Computed values

Task: estimate the r2SCAN result for InNH5OF4 [P-1, no. 2].
Answer: unit-cell parameter c 6.776 Å

Q: What does PBEsol give for Tl2SnTe5 [Fmmm, no. 69]?
A: The unit-cell parameter c is 15.03 Å.

Q: What does r2SCAN give for a Zn_Ag center in Mo5Ag2 [I4/mmm, no. 139] (25% Zn-doped) (remark: doubtful)?
A: The unit-cell parameter c is 22.57 Å.

Task: estimate the r2SCAN result for Ba2Pt4Ga3Sb [C222, no. 21].
Answer: unit-cell parameter c 10.23 Å

Q: What does r2SCAN give for a Pb_Tl center (site 1 of 2) in KTl [P63/mmc, no. 194] (site fraction 1/16) (remark: doubtful)?
A: The unit-cell parameter c is 12.23 Å and the volume change per atom is -0.807 %.

Q: What does r2SCAN give for a Hg_Ag center in AgVF6 [R-3, no. 148] (site fraction 1/4) (remark: doubtful)?
A: The unit-cell parameter c is 14.54 Å and the average distance from the dopant site to its 6 nearest neighbors is 2.319 Å.

Task: estimate the r2SCAN result for a Cd_Zn center in ZnTiF6 [R-3, no. 148] (site fraction 1/4).
Answer: unit-cell parameter c 13.74 Å, average distance from the dopant site to its 6 nearest neighbors 2.186 Å and volume change per atom 2.578 %

Q: What does r2SCAN give for a Ge_O center in zircon ScVO4 (site fraction 1/24)?
A: The unit-cell parameter c is 6.485 Å, the mean dopant–nearest-neighbour distance is 1.938 Å and the volume change per atom is 4.865 %.

Q: What does HSE06 give for Nb2O5 [C2/m, no. 12] (remark: doubtful: two programs disagree under PBEsol)?
A: The unit-cell parameter c is 5.763 Å.

Task: estimate the r2SCAN result for Hg substituting for Al (next to 9 Al and 3 Cu) in Ag3Cu2Al3 [R3m] (1 in 12) (remark: doubtful: two programs disagree under PBEsol).
Answer: unit-cell parameter c 52.55 Å

Q: What does PBEsol give for an As_C center in rhombohedral silver fulminate (AgNCO) (site fraction 1/6)?
A: The unit-cell parameter c is 5.643 Å, the mean dopant–nearest-neighbour distance is 1.797 Å and the volume change per atom is 9.007 %.

Q: What does PBEsol give for a Te_Al center in NiAl2O4 [I41/amd, no. 141] (site fraction 1/8)?
A: The unit-cell parameter c is 8.145 Å, the average distance from the dopant site to its 6 nearest neighbors is 2.174 Å and the volume change per atom is 5.118 %.

Q: What does r2SCAN give for an Al_O center in SrRu2O6 [P-31m, no. 162] (5.56% Al-doped)?
A: The unit-cell parameter c is 5.093 Å, the average distance from the dopant site to its 2 nearest neighbors is 1.751 Å and the volume change per atom is -0.188 %.

Q: What does r2SCAN give for a Se_Cl center in Ag2ZnCl4 [I-4, no. 82] (5% Se-doped)?
A: The unit-cell parameter c is 10.97 Å, the average distance from the dopant site to its 3 nearest neighbors is 2.469 Å and the volume change per atom is -1.452 %.

Q: What does r2SCAN give for a Zn_Al center (4-fold site) in LuAl3C3 [P63/mmc, no. 194] (16.7% Zn-doped) (remark: doubtful)?
A: The unit-cell parameter c is 17.04 Å.

Q: What does r²SCAN+D3(BJ) give for Se substituting for Te (site 5 of 5) in La2Te5 [P21/m] (1 in 20) (remark: doubtful)?
A: The unit-cell parameter c is 22.67 Å.

Task: estimate the rev-vdW-DF2 result for a Be_Se center in Se [P3121, no. 152] (5.56% Be-doped).
Answer: unit-cell parameter c 5.032 Å, average distance from the dopant site to its 2 nearest neighbors 2.262 Å and volume change per atom -2.329 %

Task: estimate the r²SCAN+D3(BJ) result for a Te_Se center (site 2 of 4) in In3Ga5Se4S4 [P3m1, no. 156] (site fraction 1/12) (remark: doubtful).
Answer: unit-cell parameter c 32.55 Å

Q: What does PBEsol give for an Er_Mo center in tetragonal BaMoO4 (site fraction 1/4)?
A: The unit-cell parameter c is 12.41 Å, the average distance from the dopant site to its 4 nearest neighbors is 2.032 Å and the volume change per atom is 0.968 %.

Q: What does PBEsol give for a La_Ba center in BaCeI4 [C2/c, no. 15] (site fraction 1/4) (remark: doubtful)?
A: The unit-cell parameter c is 7.347 Å.

Q: What does r2SCAN give for Zn substituting for Pd (site 2 of 4) in MgHf2Pd9 [P4/mmm] (1 in 18)?
A: The unit-cell parameter c is 11.99 Å, the average distance from the dopant site to its 12 nearest neighbors is 2.824 Å and the volume change per atom is -0.001 %.

Q: What does r2SCAN give for a Fe_As center in CdAs2 [I4122, no. 98] (site fraction 1/16)?
A: The unit-cell parameter c is 4.635 Å, the average distance from the dopant site to its 4 nearest neighbors is 2.572 Å and the volume change per atom is -0.731 %.

Task: estimate the r2SCAN result for an In_Al center (site 6 of 10) in AgAl5 [P3m1, no. 156] (site fraction 1/40) (remark: doubtful).
Answer: unit-cell parameter c 27.63 Å

Q: What does HSE06 give for CsLiAg2Br4 [I222, no. 23] (remark: doubtful: two programs disagree under PBEsol)?
A: The unit-cell parameter c is 9.256 Å.

Q: What does r²SCAN+rVV10 give for a Ca_In center in Bi2Te3-type In2Te3 (site fraction 1/14) (remark: doubtful: the cells may differ in a second way, such as a distortion that only some of them made, so their differences needn't come from the stated change)?
A: The unit-cell parameter c is 30.12 Å and the volume change per atom is 3.823 %.

Task: estimate the r2SCAN result for a Ge_Sn center (site 2 of 2) in CdSn3Se4 [P4/mmm, no. 123] (site fraction 1/12) (remark: doubtful: the cells may differ in a second way, such as a distortion that only some of them made, so their differences needn't come from the stated change).
Answer: unit-cell parameter c 11.88 Å, average distance from the dopant site to its 6 nearest neighbors 2.986 Å and volume change per atom 3.257 %

Q: What does r²SCAN+D3(BJ) give for a Pb_Te center in hexagonal GaTe (site fraction 1/16) (remark: doubtful)?
A: The unit-cell parameter c is 16.98 Å.

Q: What does HSE06 give for KH4F5 [I41/a, no. 88] (remark: doubtful: two programs disagree under PBEsol)?
A: The unit-cell parameter c is 13.19 Å.
As measured, KH4F5 (I41/a) has a = 6.384, c = 13.227 Å (scheelite type, single crystal, single-crystal X-ray diffraction).

Q: What does r2SCAN give for a Pt_Hf center (12-fold site) in Hf5Te4 [I4/m, no. 87] (10% Pt-doped)?
A: The unit-cell parameter c is 3.742 Å, the average distance from the dopant site to its 12 nearest neighbors is 3.063 Å and the volume change per atom is -0.823 %.

Q: What does r2SCAN give for Ge substituting for Ga (4-fold site) in Sr2Pt4Ga3Si [C222] (1 in 9)?
A: The unit-cell parameter c is 9.999 Å, the average distance from the dopant site to its 4 nearest neighbors is 2.489 Å and the volume change per atom is 0.034 %.

Task: estimate the r2SCAN result for a Cd_Ta center in TaAs [I41md, no. 109] (25% Cd-doped).
Answer: unit-cell parameter c 12.15 Å, average distance from the dopant site to its 6 nearest neighbors 2.736 Å and volume change per atom 6.843 %

Q: What does r²SCAN+D3(BJ) give for a Bi_Ge center (next to 6 Se) in SnGeSSe3 [P3m1, no. 156] (site fraction 1/6) (remark: doubtful)?
A: The unit-cell parameter c is 24.54 Å.